* Al2AsSb (P3m1): PBE+D3 average electron effective mass 0.10 mₑ
* RuCo4Ni2 (Cm), +1.6% biaxial strain in the (010) plane: DFT-PBEsol (remark: doubtful) strain energy Es 6.753 meV atom⁻¹
* IrCoGeSi (P21), +0.75% strain applied along the [100] axis: PET-OMat-S (machine-learned potential) strain energy Es 0.259 meV atom⁻¹, uniaxial stress (tension positive) 0.870 GPa
* RuCoSi4 (R-3m), at a pressure of 4 GPa: DFT-PBE mean density of states in a window of roughly ±0.4 eV centred on EF 0.411 states/eV per atom
* Mo4S3Se5 (P3m1), (0001) plane strained biaxially by +0.8%: GFN1-xTB (tight binding) (remark: doubtful: it relaxed to a cell whose proportions differ from the given one's by over 8%) calculated minimum direct band gap 0.621 eV
* AgCr2ReO8 (I-4): PBE+U magnetic moment 0.33 μ_B/atom
* B4 MgS, +1.6% biaxial strain parallel to (0001), zero out-of-plane strain: DFT-PBEsol lowest q = 0 optical phonon frequency ν_opt (minus sign if imaginary) 90.47 cm-1, mean high-frequency relative permittivity 4.112, directionally averaged long-wavelength refractive index 2.028, Δn (ne − no) 0.029; vs measured: unstrained MgS (B1, Fm-3m): refractive index = 2.271 (at 589 nm); unstrained MgS (rock salt, Fm-3m): electronic permittivity = 5.1
* L10 PtPd, +1.5% biaxial strain parallel to (001), zero out-of-plane strain: PET-OMat-S (machine-learned potential) lowest q = 0 optical phonon frequency ν_opt (minus sign if imaginary) 130.9 cm-1
* Ba2ZrPbO6 (P4/mmm): revTPSS (remark: doubtful: it includes the strain energy of another functional's geometry) ΔHf -2.52 eV atom⁻¹
* LuVHg (I4mm): DFT-PBEsol (remark: not the ground state) magnetic moment 1.12 μ_B/atom
* Pb2SeTe (R-3m): DFT-r2SCAN lowest q = 0 optical phonon frequency ν_opt (minus sign if imaginary) 23.50 cm-1
* HfSnO4 (P-4m2): DFT-PBE (remark: doubtful: the cell is unstable against strain in DFT) elastic stiffness c11 284.0 GPa, elastic stiffness c12 228.5 GPa, elastic stiffness c13 63.07 GPa, elastic stiffness c33 220.4 GPa, elastic stiffness c44 -229.0 GPa
* ZrSnSe4, two-dimensional structure, +2.4% in-plane uniaxial strain perpendicular to the shortest lattice vector: DFT-PBEsol mean density of states in a window of roughly ±0.2 eV centred on EF 0.204 states/eV per atom
* TiNb2MoCo8 (P-4m2), +2% biaxial strain parallel to (100), zero out-of-plane strain: DFT-r2SCAN (remark: doubtful) magnetic moment 1.12 μ_B/atom
* MnPdPt2Ni4 (Pmm2): TPSS mean density of states in a window of roughly ±0.2 eV centred on EF 1.202 states/eV per atom, spin polarization near the Fermi level -41.93 %, highest spin magnetic moment among all atomic sites 3.514 Bohr magnetons
* Fe5CoNi4 (C2/m): DFT-PBEsol mean density of states in a window of roughly ±0.2 eV centred on EF 0.804 states/eV per atom, spin polarization near the Fermi level -51.49 %, highest spin magnetic moment among all atomic sites 2.647 Bohr magnetons
* K2MnF4 (I4/mmm): PBE+U calculated bandgap 3.93 eV
* CrBN2 (P-6m2): WC (remark: doubtful: it includes the strain energy of another functional's geometry) ΔHf 0.05 eV atom⁻¹
* GaAlNSb (Pmm2): DFT-PBE V/N 19.0 Å3/atom
* ZrN (Fm-3m), at the lattice parameters of TiN: DFT-r2SCAN average distance from each atom to its closest neighbor 2.120 angstrom, mean distance d_avg of the 6 nearest atoms from the Zr site 2.120 angstrom
* K2ZrMoO6 (P4/mmm), at 6 GPa: DFT-PBE mean density of states in a window of roughly ±0.2 eV centred on EF 0.115 states/eV per atom
* TlGaSSe (P-6m2): PET-OMAD-S+D3(BJ) (machine-learned potential) elastic stiffness c44 12.73 GPa, isotropic Poisson ratio (VRH) 0.274
* GeSi2O6 (C2), -2.4% biaxial strain parallel to (001), zero out-of-plane strain: DFT-PBEsol average distance from each atom to its closest neighbor 1.637 angstrom, minimum first-shell coordination distance d_min of Ge 1.737 angstrom, maximum distance from Ge to its first-shell neighbors 1.743 angstrom
* Be2InN2Cl (P-6m2): DFT-HSE06 calculated minimum direct band gap 1.912 eV
* La2BiAlO6 (P4/mmm): LDA+U (remark: doubtful) mean density of states in a window of roughly ±0.2 eV centred on EF 0.340 states/eV per atom
* TlNaH2O2 (Pm): MACE-MPA-0 (machine-learned potential) (remark: doubtful: it relaxed to a cell whose proportions differ from the given one's by over 8%) bulk modulus B0 8 GPa
* NbS2, sheet, on the lattice of NbSe2: DFT-PBE average distance from each atom to its closest neighbor 2.504 angstrom, thickness t measured between outermost atomic centres 2.984 angstrom, mean distance d_avg of the 3 nearest atoms from the S site 2.504 angstrom
* Ba2ZrTiO6 (Pmm2), at 3 GPa: GLLB-SC calculated minimum direct band gap 4.724 eV
* Ca3W2O9 (R-3c): MACE-MPA-0 (machine-learned potential) lowest q = 0 optical phonon frequency ν_opt (minus sign if imaginary) -114.3 cm-1
* Si7C3 (Imm2), at a pressure of 8 GPa: PET-OMat-S (machine-learned potential) V/N 13.6 Å3/atom
* RuGe (Pm-3m): DFT-PBEsol (remark: without LO-TO splitting) highest optical phonon frequency at Γ 168 cm-1
* TiMn2 (P63/mmc): DFT-PBE mean density of states in a window of roughly ±0.4 eV centred on EF 1.318 states/eV per atom